Simulation summary

Q: What does PBEsol give for rhenium at the Σ11 (332)[11̄0] symmetric tilt boundary of body-centered cubic Mo (0.93 nm² per solute atom) (remark: only its sign in r2SCAN was checked against measurements)?
A: The Rice-Wang embrittlement energy per solute atom, signed negative for embrittlers and positive for cohesion enhancers, solute at its lowest-energy site on either fracture surface is 0.40 eV.

Q: What does RPBE give for Cl at the coincidence interface of Mo(110) with O-terminated α-quartz SiO2(0001) (one solute atom per 1.19 nm², matched at 17:6 surface cells, rotated by 4.7°, SiO2 strained by -0.9% and -4.3%) (remark: the same calculation in r2SCAN missed its lab check; an idealized interface, with no sites tried inside the SiO2; the partner has distorted; the conductor would break within itself first; the fracture surfaces are metastable; the bare oxygen-rich face may have a lower form)?
A: The change in ideal work of separation per segregant atom, Rice-Wang thermodynamic model, segregant on the Mo fracture surface (negative if embrittling) is -2.45 eV.

Q: What does PBEsol give for interstitially dissolved C at the [001] symmetric tilt Σ5 (310) boundary in CsCl-type RhAl (0.84 nm² per solute atom) (remark: not checked against measurements)?
A: The Rice-Wang strengthening energy per solute atom (positive = strengthening, negative = embrittling), solute left at its as-cleaved site is 0.36 eV.

Q: What does r2SCAN give for Mo at the Rh Σ3 (112)[11̄0] symmetric tilt GB (fcc) (0.71 nm² per solute atom) (remark: only its sign was checked against measurements)?
A: The Rice-Wang strengthening energy per solute atom (positive = strengthening, negative = embrittling), solute left at its as-cleaved site is 0.19 eV and the ΔW_sep (solute at its as-cleaved surface site) is 0.04 J/m².

Q: What does PBEsol give for Cu at the coincidence interface of Mo(110) with Ti-terminated TiN(111) (one solute atom per 0.98 nm², matched at 14:13 surface cells, rotated by 0.8°, TiN strained by 0.2% and -2.7%) (remark: the same calculation in r2SCAN missed its lab check; an idealized interface, with no sites tried inside the TiN)?
A: The change in ideal work of separation per segregant atom, Rice-Wang thermodynamic model, segregant on the Mo fracture surface (negative if embrittling) is -0.48 eV.

Task: estimate the r2SCAN result for Cl (Si site) at the Si-term. CoSi₂(111)/Si-term. 3C-SiC(111) coincidence interface (interfacial solute density of one atom per 1.10 nm², 9:13 surface cells in coincidence at 13.9°, SiC side strained by 1.5% and 1.5%) (remark: this method missed its lab check; an idealized interface, with no sites tried inside the SiC; includes a transfer of charge that parted faces wouldn't have).
Answer: change in Griffith work of interfacial separation per solute atom (Rice-Wang, negative if embrittling), solute on the SiC fracture surface -3.01 eV and shift in the work of separation per unit interface area due to segregation, for cleavage leaving the solute on SiC -0.44 J/m²

Task: estimate the PBEsol result for Ti replacing Al at the Σ9 (221) symmetric tilt boundary about [11̄0] in CsCl-type NiAl (0.74 nm² per solute atom) (remark: not checked against measurements; the cut leaves faces that lie above the crystal's plain ones).
Answer: Rice-Wang embrittlement energy per solute atom, signed negative for embrittlers and positive for cohesion enhancers, solute at its lowest-energy site on either fracture surface 0.20 eV

Q: What does r2SCAN give for phosphorus on Ni sites in the NiAl(110) / Ta-terminated WC-type TaN(0001) coincidence interface (interfacial solute density of one atom per 1.51 nm², 13:20 surface cells in coincidence at 16.1°, TaN side strained by 1.5% and -0.6%) (remark: this method missed its lab check; an idealized interface, with no sites tried inside the TaN; the host has moments that may be an artifact; the conductor would break within itself first)?
A: The change in Griffith work of interfacial separation per solute atom (Rice-Wang, negative if embrittling), solute on the NiAl fracture surface is 0.08 eV and the shift in the work of separation per unit interface area due to segregation, for cleavage leaving the solute on NiAl is 0.01 J/m².

Task: estimate the PBEsol result for S at the (112̄1)[11̄00] symmetric tilt grain boundary of hcp Ru (0.84 nm² per solute atom) (remark: only its sign in r2SCAN was checked against measurements).
Answer: Rice-Wang embrittlement energy per solute atom, signed negative for embrittlers and positive for cohesion enhancers, solute at its lowest-energy site on either fracture surface -3.42 eV

Task: estimate the PBEsol result for interstitial F at the B20 CoSi(001)/Ti-terminated TiN(111) interface (interfacial solute density of one atom per 1.15 nm², 6:15 surface cells in coincidence at 0°, TiN side strained by 1.5% and -2.4%) (remark: the same calculation in r2SCAN missed its lab check; an idealized interface, with no sites tried inside the TiN; the interface was relaxed in a higher electronic state; the conductor would break within itself first).
Answer: change in Griffith work of interfacial separation per solute atom (Rice-Wang, negative if embrittling), solute on the CoSi fracture surface -1.75 eV

Task: estimate the r2SCAN result for interstitial B at the coincidence interface of C54 TiSi2(001) with Ti-terminated TiN(111) (one solute atom per 1.38 nm², matched at 7:19 surface cells, rotated by 4.2°, TiN strained by -3.1% and -3.6%, with a the shortest axis and c the longest) (remark: this method missed its lab check; an idealized interface, with no sites tried inside the TiN; may not be fully relaxed; the host has moments that may be an artifact; the interface was relaxed in a higher electronic state; the conductor would break within itself first).
Answer: change in Griffith work of interfacial separation per solute atom (Rice-Wang, negative if embrittling), solute on the TiSi₂ fracture surface 0.09 eV and shift in the work of separation per unit interface area due to segregation, for cleavage leaving the solute on TiSi₂ 0.01 J/m²

Task: estimate the r2SCAN result for B at the coincidence interface of Rh(111) with bcc Ta(110) (one solute per 0.75 nm² of interface, lattice-matched at 6:5 surface cells with a 19.5° twist, mismatch strain of -0.4% and -2.4% taken up by Ta) (remark: this method missed its lab check; an idealized interface, with no sites tried inside the Ta; the host has moments that may be an artifact; the conductor would break within itself first).
Answer: change in ideal work of separation per segregant atom, Rice-Wang thermodynamic model, segregant on the Rh fracture surface (negative if embrittling) -0.09 eV and work of separation with solute minus that without, per area (solute on the Rh side of the fracture) -0.02 J/m²

Task: estimate the PBEsol result for interstitial F at the Σ11 (113)[1-10] symmetric tilt grain boundary in L12 Al3Sc (1.11 nm² per solute atom) (remark: not checked against measurements).
Answer: Rice-Wang strengthening energy per solute atom (positive = strengthening, negative = embrittling), solute left at its as-cleaved site -1.63 eV

Task: estimate the PBEsol result for S substituting for Al at the Σ5 (310)[001] symmetric tilt grain boundary in θ-CuAl2 (one solute atom per 0.91 nm²) (remark: not checked against measurements).
Answer: Rice-Wang embrittlement energy per solute atom, signed negative for embrittlers and positive for cohesion enhancers, solute at its lowest-energy site on either fracture surface -0.90 eV

Task: estimate the RPBE result for K at the Σ7 (321)[-111] symmetric tilt grain boundary in fcc Au (one solute atom per 0.95 nm²) (remark: only its sign in r2SCAN was checked against measurements).
Answer: Rice-Wang strengthening energy per solute atom (positive = strengthening, negative = embrittling), solute left at its as-cleaved site -1.31 eV

Task: estimate the r2SCAN result for Cu substituting for Co at the coincidence interface of Si-terminated CoSi2(111) with Ti(0001) (one solute per 0.86 nm² of interface, lattice-matched at 7:12 surface cells with a 10.9° twist, mismatch strain of -2.2% and -2.2% taken up by Ti) (remark: this method missed its lab check; an idealized interface, with no sites tried inside the Ti; the partner has distorted; the fracture surfaces are metastable; the host has moments that may be an artifact; the interface was relaxed in a higher electronic state; the conductor would break within itself first).
Answer: change in Griffith work of interfacial separation per solute atom (Rice-Wang, negative if embrittling), solute on the CoSi₂ fracture surface -0.57 eV and shift in the work of separation per unit interface area due to segregation, for cleavage leaving the solute on CoSi₂ -0.11 J/m²

Q: What does RPBE give for Ru at the Σ5 (001) twist grain boundary in fcc Cu (one solute atom per 0.64 nm²) (remark: only its sign in r2SCAN was checked against measurements)?
A: The Rice-Wang strengthening energy per solute atom (positive = strengthening, negative = embrittling), solute left at its as-cleaved site is 0.73 eV.

Task: estimate the r2SCAN result for interstitial B at the metastable form of the coincidence interface of tetragonal MoSi2(110) with O-terminated α-quartz SiO2(0001) (interfacial solute density of one atom per 1.59 nm², 9:7 surface cells in coincidence at 19°, SiO₂ side strained by 4.4% and 4%) (remark: this method missed its lab check; an idealized interface, with no sites tried inside the SiO2; the partner has distorted; the clean interface may be only metastable; the host has moments that may be an artifact; the conductor would break within itself first; the fracture surfaces are metastable; the bare oxygen-rich face may have a lower form).
Answer: change in Griffith work of interfacial separation per solute atom (Rice-Wang, negative if embrittling), solute on the MoSi₂ fracture surface -0.32 eV and shift in the work of separation per unit interface area due to segregation, for cleavage leaving the solute on MoSi₂ -0.03 J/m²

Task: estimate the PBEsol result for Al substituting for Co at the coincidence interface of Si-terminated CoSi2(111) with Ru(0001) (one solute per 0.86 nm² of interface, lattice-matched at 7:13 surface cells with a 5.2° twist, mismatch strain of 2% and 2% taken up by Ru) (remark: the same calculation in r2SCAN missed its lab check; an idealized interface, with no sites tried inside the Ru; the conductor would break within itself first).
Answer: change in Griffith work of interfacial separation per solute atom (Rice-Wang, negative if embrittling), solute on the CoSi₂ fracture surface 0.21 eV

Q: What does RPBE give for O at the Al Σ3 (111)[11̄0] symmetric tilt GB (fcc) (0.83 nm² per solute atom) (remark: only its sign in r2SCAN was checked against measurements)?
A: The Rice-Wang embrittlement energy per solute atom, signed negative for embrittlers and positive for cohesion enhancers, solute at its lowest-energy site on either fracture surface is -0.84 eV.

Task: estimate the PBEsol result for the S_Ti substitutional defect at the (011) twin boundary in C54-type TiSi₂ (A = 1.13 nm² per solute, unit cell set with c > b > a) (remark: not checked against measurements; the fracture surfaces are metastable).
Answer: Rice-Wang embrittlement energy per solute atom, signed negative for embrittlers and positive for cohesion enhancers, solute at its lowest-energy site on either fracture surface -2.99 eV

Task: estimate the RPBE result for B substituting for Si at the coincidence interface of C54 TiSi2(001) with Ta-terminated WC-type TaN(0001) (one solute atom per 1.38 nm², matched at 7:19 surface cells, rotated by 4.2°, TaN strained by -1.2% and -1.8%, with a the shortest axis and c the longest) (remark: the same calculation in r2SCAN missed its lab check; an idealized interface, with no sites tried inside the TaN; the conductor would break within itself first).
Answer: change in Griffith work of interfacial separation per solute atom (Rice-Wang, negative if embrittling), solute on the TaN fracture surface 0.29 eV

Q: What does r2SCAN give for Ta at the coincidence interface of Ru(0001) with Ta-terminated WC-type TaN(0001) (one solute atom per 1.01 nm², matched at 16:13 surface cells, rotated by 13.9°, TaN strained by 2.2% and 2.2%) (remark: this method missed its lab check; an idealized interface, with no sites tried inside the TaN; the host has moments that may be an artifact; the conductor would break within itself first)?
A: The change in Griffith work of interfacial separation per solute atom (Rice-Wang, negative if embrittling), solute on the TaN fracture surface is 1.92 eV and the shift in the work of separation per unit interface area due to segregation, for cleavage leaving the solute on TaN is 0.30 J/m².

Task: estimate the RPBE result for Th at the coincidence interface of Ir(111) with TiN(001) (one solute atom per 1.02 nm², matched at 16:11 surface cells, rotated by 4.3°, TiN strained by 3.6% and 0.3%) (remark: the same calculation in r2SCAN missed its lab check; an idealized interface, with no sites tried inside the TiN).
Answer: change in ideal work of separation per segregant atom, Rice-Wang thermodynamic model, segregant on the Ir fracture surface (negative if embrittling) -2.12 eV

Task: estimate the RPBE result for B at the Σ3 (111)[1-10] symmetric tilt grain boundary in fcc Ir (one solute atom per 0.77 nm²) (remark: only its sign in r2SCAN was checked against measurements).
Answer: Rice-Wang strengthening energy per solute atom (positive = strengthening, negative = embrittling), solute left at its as-cleaved site -0.47 eV

Q: What does PBEsol give for interstitial F at the coincidence interface of tetragonal MoSi2(110) with Ti-terminated TiN(111) (one solute atom per 0.71 nm², matched at 4:9 surface cells, rotated by 0.1°, TiN strained by 0.9% and 0.6%) (remark: the same calculation in r2SCAN missed its lab check; an idealized interface, with no sites tried inside the TiN; the conductor would break within itself first)?
A: The change in Griffith work of interfacial separation per solute atom (Rice-Wang, negative if embrittling), solute on the MoSi₂ fracture surface is -2.16 eV.

Task: estimate the PBEsol result for interstitial C at the tetragonal WSi₂(110)/N-terminated TiN(111) interface (interfacial solute density of one atom per 0.71 nm², 4:9 surface cells in coincidence at 0.2°, TiN side strained by 1.2% and 0.4%) (remark: the same calculation in r2SCAN missed its lab check; an idealized interface, with no sites tried inside the TiN).
Answer: change in Griffith work of interfacial separation per solute atom (Rice-Wang, negative if embrittling), solute on the TiN fracture surface -0.67 eV

Task: estimate the RPBE result for Ti at the coincidence interface of Mo(110) with N-terminated wurtzite AlN(000-1) (one solute atom per 0.84 nm², matched at 6:5 surface cells, rotated by 19.5°, AlN strained by 1.4% and -0.6%) (remark: the same calculation in r2SCAN missed its lab check; an idealized interface, with no sites tried inside the AlN).
Answer: change in ideal work of separation per segregant atom, Rice-Wang thermodynamic model, segregant on the Mo fracture surface (negative if embrittling) 0.49 eV

Task: estimate the RPBE result for H at the coincidence interface of Al(111) with Al2-terminated α-Al2O3(0001) (interfacial solute density of one atom per 0.83 nm², 3:1 surface cells in coincidence at 30°, Al₂O₃ side strained by 2.8% and 2.8%) (remark: the same calculation in r2SCAN missed its lab check; an idealized interface, with no sites tried inside the Al2O3; the interface's composition is only metastable; the fracture surfaces are metastable; the conductor would break within itself first).
Answer: change in ideal work of separation per segregant atom, Rice-Wang thermodynamic model, segregant on the Al fracture surface (negative if embrittling) 0.08 eV

Q: What does r2SCAN give for boron interstitial impurity at the Σ3 (111)[11̄0] symmetric tilt grain boundary of CsCl-type RuAl (0.62 nm² per solute atom) (remark: not checked against measurements; the fracture surfaces are metastable; the host has moments that may be an artifact)?
A: The Rice-Wang embrittlement energy per solute atom, signed negative for embrittlers and positive for cohesion enhancers, solute at its lowest-energy site on either fracture surface is -1.86 eV, the change in ideal work of separation per area, solute in its most stable free-surface site on either side is -0.48 J/m² and the fracture-surface segregation energy, lowest over the sites of both surfaces, relative to interstitial solute in bulk RuAl (negative = attractive) is -2.00 eV.

Q: What does RPBE give for F segregant at the Σ3 (111)[11̄0] STGB in bcc W (0.70 nm² per solute atom) (remark: only its sign in r2SCAN was checked against measurements)?
A: The Rice-Wang strengthening energy per solute atom (positive = strengthening, negative = embrittling), solute left at its as-cleaved site is -3.63 eV.

Task: estimate the RPBE result for Zn at the coincidence interface of Ru(0001) with bcc Ta(110) (one solute per 0.76 nm² of interface, lattice-matched at 6:5 surface cells with a 19.5° twist, mismatch strain of 0.2% and -1.8% taken up by Ta) (remark: the same calculation in r2SCAN missed its lab check; an idealized interface, with no sites tried inside the Ta; the conductor would break within itself first).
Answer: change in ideal work of separation per segregant atom, Rice-Wang thermodynamic model, segregant on the Ta fracture surface (negative if embrittling) -0.63 eV